DFT results

zircon (ZrSiO4), Ti-for-Si substitution by DD-RSH-CAM (remark: this method missed its lab check on levels) => PL FWHM (300 K, hole capture, initial charge -1) 0.86 eV
α-cristobalite SiO2(101) with 4.9 single silanols per nm², etch step (*O)SiF3 + HBr(g) → *OH + SiBrF3(g) (HBr breaking the last Si-O back bond; once the site has reacted with 2 HF), 1.63 nm² cell by HSE06-D3(BJ)//r²SCAN+rVV10 (remark: r2SCAN+rVV10 missed its lab check on barriers; a higher saddle may lie on the way; the saddle covers only a later part of the step) => E_act (adsorbed reactants → TS) 1.33 eV
aqueous-phase [Bi(C2H4NO2)2(H2O)3]+, roughly pentagonal bipyramidal, singlet, ligand bound by 2 amine N and 2 carboxyl O; ligand, in any protonation state: glycinate by B3LYP-D4/C-PCM with no outer waters => r(O–H) for the most positive H 0.971 angstrom, zero-point vibrational energy 552.8 kJ/mol, CN of Bi 7
reaction MoCp2Cl2* → MoCpCl2* + (Cp)* on Mo(110) precovered with 3.4 C2H5 per nm², surface cell area 1.75 nm² by harmonic transition-state theory on optB88-vdW//rev-vdW-DF2 (remark: the same calculation in rev-vdW-DF2 missed its lab check on clean surfaces' barriers; any barrier to entering the layer is left out; only an estimate, as no saddle converged; may be too fast, as any rise to the separated fragments isn't counted) => log10 of the reactive sticking coefficient at 300 °C, neglecting site blocking by the layer 0.0
zinc blende Si0.5Ge0.5, Au-for-Si substitution, atomically ordered alloy, global-minimum geometry for each charge state q by HSE06 (remark: the spin is unsure; not checked against measurements) => change in defect formation energy at -1.5% volumetric strain under hydrostatic deformation, charge state +1, Fermi level at the VBM 42 meV, change in defect formation energy at +1.5% volumetric strain under hydrostatic deformation, charge state +1, Fermi level at the VBM -42 meV, ΔEf at -2% biaxial strain in the (001) plane, lowest-energy defect orientation, q = +1, EF = E_VBM -192 meV, ΔEf at +2% biaxial strain in the (001) plane, lowest-energy defect orientation, q = +1, EF = E_VBM -69 meV, formation energy at -1% strain under [110] uniaxial stress relative to the unstrained crystal, charge state +1, energetically most favourable orientation, Fermi level at the valence band maximum 8 meV, formation energy at +1% strain under [110] uniaxial stress relative to the unstrained crystal, charge state +1, energetically most favourable orientation, Fermi level at the valence band maximum -33 meV
isolated slab with 2 metal-atom layers built from bulk P42/nmc ZrO2 in the (001) orientation, reference cell for hkl: 3.6 × 3.6 × 5.2 Å, adsorbate loading per face: 2 H2O per 26 Å² by r²SCAN+rVV10 (remark: not checked against measurements; it may have no barrier to the lower form; sensitive to the arrangement of H; only metastable; the k-mesh can miss a band edge) => χ (from bulk CBM, face with higher E_vac) 1.55 eV, electron affinity from the bulk CBM at the surface with the lower vacuum level 0.93 eV
Si-N bond cleavage in Si(NH2)F2-N(SiH3)2 (silicon nitride cluster model) by HO2⁻ in water, O-O bond of HO2⁻ retained, 3 additional explicit water molecules, 1 M etchant, associative mechanism by PBE0-D3(BJ)/SMD//B3LYP-D4 (remark: this method missed its lab check; in ωB97M-V/SMD it lies below a neighboring minimum, so is no barrier from that side) => relative Gibbs energy of TS4 (2 H transfers, 25 °C, separated reactants taken as zero) -5.0 kJ/mol
a-Si3N4 with 4.3 NH2/nm² and 4.3 NH/nm², etch step (*N)2(*NH)SiF + H2O(g) → (*N)2SiF(OH)···*NH2 (H2O adding across the Si-N back bond (to *NH)), Si centre, starting bond lengths Si–F 1.61 Å, Si–N 1.70, 1.78 and 1.82 Å, surface area per cell 1.16 nm² by RPBE//r²SCAN+rVV10 (remark: not checked against measurements; its edge-sharing tetrahedra may be unusually reactive; one patch of a glass that a learned potential made; one site of one small amorphous model; other bonds change too; the surface is metastable, as it has a lower form) => product energy relative to the separated reactants -2.10 eV
zinc blende GaAs in #216, B–As complex (B_Ga–As_Ga), charge 0, Cs symmetry, local vibrational mode: the highest of 3 by r2SCAN => wave number within the harmonic approximation 521 cm^-1, ω_harm (64-site cell, 1 k-point) 546 cm^-1, mode wavenumber in the harmonic approximation (defect B as B-10 rather than B-11) 545 cm^-1
Al7BN8 in #8, vanadium-for-B substitution, alloy with an ordered atomic arrangement by DD-RSH-CAM (remark: less sure for a partly filled d or f shell; this method missed its lab check) => transition level ε(2+/+) measured from the VBM 1.10 eV, transition level ε(2+/+) measured down from the CBM 4.79 eV, transition level ε(+/0) measured from the VBM 1.92 eV, transition level ε(+/0) measured down from the CBM 3.98 eV, transition level ε(0/−) measured from the VBM 4.50 eV, transition level ε(0/−) measured down from the CBM 1.39 eV
IrO(MeCp) adsorbed on Ir(100) by rev-vdW-DF2 (remark: an adsorbate's ring lies on the surface, and has nearly left its metal) => adsorbate net charge from Bader charge analysis -0.20 e, adsorption-induced work function change at a coverage of one adsorbate per 1.19 nm² -0.60 eV, highest-frequency harmonic mode of the adsorbate 3042 cm^-1
PtAl2 intermetallic in #225, fluorite structure, P = 8 GPa, (001)[110] shear, remaining stress components relaxed, shear stress and strain measured from the hydrostatically compressed reference by PBEsol (remark: past the first instability in r2SCAN) => τ_true(γ = 10.5%) 4.47 GPa, τ_true(γ = 14%) 5.44 GPa, τ_true(γ = 15.8%) 5.68 GPa, τ_true(γ = 16.6%) 5.73 GPa, τ_true(γ = 17.5%) 5.71 GPa, τ_true(γ = 21%) 5.96 GPa